Simulation summary

Compound  Space group  Method  Result
AgGaP2O7  P21/c  r²SCAN  mean Bader basin volume (Ag) 21.2 Å³; mean Bader basin volume (Ga) 6.7 Å³; mean Bader basin volume (P) 2.8 Å³; mean Bader basin volume (O) 14.1 Å³
NaNpTiO5  C2/c  r2SCAN shifted to the HSE06 gap  refractive index at long wavelengths 1.93; electronic permittivity 3.74; refractive index at 589 nm 2.00; birefringence at long wavelengths 0.117; birefringence at 589 nm 0.162; Abbe number 16
Sr3Ag4Zn4  Immm  r²SCAN  states at the Fermi level per eV per atom of its element (Sr 4d) 0.68; states at the Fermi level per eV per atom of its element (Ag 4d) 0.034; states at the Fermi level per eV per atom of its element (Zn 3d) 0.005
CsSi3O6(OH)  P212121  r²SCAN  energy of formation -2.69 eV/atom
V5Si2P  I4/mcm  r²SCAN  field gradient Vzz (Si) 1.74 ×10²¹ V/m²; field gradient's asymmetry (Si) 0.53; field gradient Vzz (P) 2.43 ×10²¹ V/m²; field gradient's asymmetry (P) 0.00
CaPd(CO3)2  R-3  r²SCAN  electrons per atom (filled shells, Pd 4d) 8.5; band centre from the valence band top (filled shells, Pd 4d) -1.94 eV; electrons per atom (filled shells, C 2p) 1.4; band centre from the valence band top (filled shells, C 2p) -6.93 eV; electrons per atom (filled shells, O 2p) 4.8; band centre from the valence band top (filled shells, O 2p) -4.14 eV
BaSrSnBr6  P42nm  r2SCAN+rVV10  band centre from the valence band top (filled shells, Br 4p) -1.86 eV
La4ScPd15  P4/mmm  r²SCAN  mean Bader charge (La) 1.47 e; mean Bader charge (Sc) 1.67 e; mean Bader charge (Pd) -0.50 e